First-principles data

Compound	Space group	Case	Functional	Remark	Surface energy [J/m2]
monoclinic actinium oxide	C2/m, #12	(10-1) face	DFT-PBEsol	-	0.79
rhombohedral Li2Ca3O4	R-3m, #166	(0001) face	DFT (r2SCAN)	-	0.74
hexagonal MgHf3B8	P6/mmm, #191	(30-31) face	DFT (r2SCAN)	-	3.07
KPrSnTe3	P3m1	(0001) surface	r2SCAN+rVV10	-	0.37
rhombohedral PbSnGe2Te4	R3m, #160	(01-18) face	r2SCAN+rVV10	-	0.36
tetragonal Pb2FeOsO6	I4mm, #107	(110) face	DFT (r2SCAN)	-	0.91
hexagonal SrIn2As2	P63/mmc, #194	(0001) face	r2SCAN+rVV10	-	1.00
monoclinic Sr4Ag2HgCd3V6O24	C2/c, #15	(110) face	DFT (r2SCAN)	perhaps lowered by a distortion	0.89